Calculated properties

At the DFT (r2SCAN) level, Zn2Fe2Ba2GeAs3 (Pm) shows a bulk modulus K of 56 GPa. At the DFT (r2SCAN) level, Cs8TeSe3 (Pm-3m) shows a bulk modulus K of 13 GPa. At the DFT (r2SCAN) level, V12Nb4SiB9 (P4/mcc) shows a bulk modulus K of 247 GPa. At the DFT (r2SCAN) level, Ti4Mn2Al (R-3m) shows a bulk modulus K of 91 GPa. According to r²SCAN+rVV10, ordered Mg0.25Cd0.75Te (P-43m) has a bulk modulus K of 42 GPa. At the DFT (r2SCAN) level, tausonite (STO) shows a bulk modulus K of 190 GPa. When it is measured, the bulk modulus is 176 GPa (tausonite, powder, isothermal, static compression). According to DFT (r2SCAN), YScB2O6 (P-1) has a bulk modulus K of 178 GPa. At the DFT (r2SCAN) level, FeHoC2 (Amm2) shows a bulk modulus K of 162 GPa.